| compound | symmetry | method | net magnetization [μ_B/atom] |
|---|---|---|---|
| Ni₆SbTi | P4/mmm, No. 123 | DFT-r2SCAN | 0.0 |
| α-MoTe₂ | - | rev-vdW-DF2 | 0.0 |
| B₃Ir₂ | R3̄m, No. 166 | DFT-r2SCAN | 0.0 |
| CsMo3S3 | P63/m | r²SCAN+rVV10 | 0.0 |
| Ca₃LiO₆Ru | R3̄c, No. 167 | DFT-r2SCAN | 0.0 |
| CaMnSi2O6 | C2/c | r²SCAN+U | 0.0 |
| B₄CuNi₄ | Immm, No. 71 | DFT-PBE | 0.0 |
| Fe₄Ge₄Th₃ | I4/mmm, No. 139 | DFT-r2SCAN | 0.0 |
| As₂RaRb₄ | I2₁2₁2₁, No. 24 | r²SCAN+rVV10 | 0.0 |
| MoRuSn4 | P4/nbm | DFT-r2SCAN | 0.0 |
| K3Na(SO4)2 | P-3m1 | DFT-r2SCAN | 0.0 |
| KGaSn2S6 | P1 | r²SCAN+rVV10 | 0.0 |
| Au₂Mg | Cmmm, No. 65 | DFT-r2SCAN | 0.0 |
| Cd₄MgS₅ | I4̄, No. 82 | HSEsol | 0.0 |
| HfO₄Ti | P2/c, No. 13 | DFT-HSE06 | 0.0 |
| LuMgPb | I4/mmm, No. 139 | DFT-r2SCAN | 0.0 |